DFT results

Nb4W5 [I4/mmm], (100) surface, 4.8 Å film
functional: DFT (PBEsol)
E_surf: 3.9 J/m²

Au5 Ba2 Ga1 [I4mm], (100) surface plane, 13.0 Å thick
functional: optB88-vdW
remark: doubtful: it includes the strain energy of another functional's geometry
E_surf: 0.8 J/m²

Ag8 As1 [I4/mmm], (100) surface plane, 8.7 Å thick
functional: DFT-LDA
remark: doubtful: it includes the strain energy of another functional's geometry
E_surf: 1.4 J/m²

Ge2 Lu1 Mn2 [I4/mmm], (100) surface plane, 5.8 Å thick
functional: DFT (PBEsol)
E_surf: 2.0 J/m²